First-principles data

At the PBEsol ΔSCF on r2SCAN+rVV10 geometries level, a surface Hf atom (bonded to 6 O, and to Cl of the adsorbate; 1.9 Å below the adsorbate-free surface's top heavy atom; one of 2 alike) beside intact adsorbed TiCl4 on hydroxyl-covered monoclinic HfO2(-111) with OH densities of 2.3 nm⁻² (terminal) and 2.3 nm⁻² (bridging) (adsorption density 0.76 nm⁻²) (remark: its lab check passed, but had no case like this; its calibration, in a metal, may not carry over; a bond of the surface opens; less sure for a transition metal in a compound) shows a binding energy Eb of the hafnium 4f7/2 level with respect to the vacuum level of the surface without adsorbates (calibrated to one measured line) of 20.97 eV.

According to optB88-vdW//rev-vdW-DF2, atomic N adsorbed on Si-terminated hexagonal MoSi2(10-11) (remark: the same calculation in rev-vdW-DF2 missed its lab check) has a formation energy w.r.t. NH3(g) + H2(g) of 0.21 eV.

According to r2SCAN+rVV10, h-BN-like Al0.75Sc0.25N with 16.7% Y substitution on the cation sublattice, layers constrained to be planar (film constrained in plane to the (0001) net of the wurtzite phase, equibiaxial strain +2%, alloy modeled by one Al28Sc12Y8N48 SQS) has a mean net Bader charge of Al of 2.50 e, a mean net Bader charge of Y of 1.95 e, a mean net Bader charge of Sc of 1.87 e and a mean net Bader charge of N of -2.25 e.

At the r2SCAN+rVV10 with HSE06 band edges + a hydrogenic model with r2SCAN's band mass level, interstitial H in wurtzite CdSe (P63mc) (remark: spin-orbit coupling matters here, and is left out) shows a (+/0) charge transition level above the VBM of 1.57 eV and a (+/0) charge transition level below the CBM of 0.02 eV.